Simulation summary

[DFT-r2SCAN] OsAs4 (C2221): ρ_calc = 8.54 g/cc, ΔE vs. competing phases = 46 meV per atom, atomization energy per atom = 4.04 eV/atom
[r2SCAN+rVV10] InAsSe (C2/m): ρ_calc = 5.56 g/cc, ΔE vs. competing phases = 101 meV per atom, atomization energy per atom = 3.16 eV/atom
[DFT-r2SCAN] cubic Sc₂ZnSe₄ (Fd3̄m, cubic): ρ_calc = 4.70 g/cc, ΔE vs. competing phases = 14 meV per atom, atomization energy per atom = 4.44 eV/atom
[r2SCAN+rVV10] rhombohedral ordered Cd₀.₈Zn₀.₂S (R3m, rhombohedral): ρ_calc = 4.70 g/cc, ΔE vs. competing phases = 24 meV per atom, atomization energy per atom = 3.04 eV/atom
[r2SCAN+U] NiMnV4O12 (C2): ρ_calc = 3.47 g/cc, ΔE vs. competing phases = 1 meV per atom
[DFT-PBEsol] trigonal La₂CaC (P3̄m1, trigonal): ρ_calc = 4.57 g/cc, ΔE vs. competing phases = 29 meV per atom, density of states at the Fermi level = 0.91 per eV per atom
[DFT-r2SCAN] TbMn4Al8 (I4/mmm): ρ_calc = 4.90 g/cc, ΔE vs. competing phases = -10 meV per atom, density of states at the Fermi level = 0.30 per eV per atom
[DFT-r2SCAN] orthorhombic Sc₃P₂S (Immm, orthorhombic): ρ_calc = 3.44 g/cc, ΔE vs. competing phases = -7 meV per atom, atomization energy per atom = 5.53 eV/atom, density of states at the Fermi level = 0.27 per eV per atom
[r2SCAN+rVV10] tetragonal ordered Cd₀.₇₅Zn₀.₂₅Se (I4̄2m, tetragonal): ρ_calc = 5.57 g/cc, ΔE vs. competing phases = 5 meV per atom, atomization energy per atom = 2.81 eV/atom
[DFT-r2SCAN] monoclinic Ga₃CuAs₂Te₂ (C2, monoclinic): ρ_calc = 5.61 g/cc, ΔE vs. competing phases = 42 meV per atom, atomization energy per atom = 3.19 eV/atom
[DFT-r2SCAN] tetragonal AlMg₂Sc (P4mm, tetragonal): ρ_calc = 2.40 g/cc, ΔE vs. competing phases = 98 meV per atom, atomization energy per atom = 2.90 eV/atom, density of states at the Fermi level = 0.33 per eV per atom
[DFT-r2SCAN] orthorhombic Ga₂Pd₆Ni (Fmmm, orthorhombic): ρ_calc = 10.86 g/cc, ΔE vs. competing phases = 26 meV per atom, atomization energy per atom = 4.31 eV/atom, density of states at the Fermi level = 0.40 per eV per atom